DFT results

one Ru atom replacing one Sc atom 2.6 Å under the Sc-terminated (010) face of ScSi, axes c < a < b by BEEF-vdW on rescaled rev-vdW-DF2 geometries (remark: the same calculation in rev-vdW-DF2 missed its lab check on pure metals; reference state: run without spin, though it may be magnetic) → E_segr from a like site at 4.8 Å depth to this site (negative if exothermic) 0.24 eV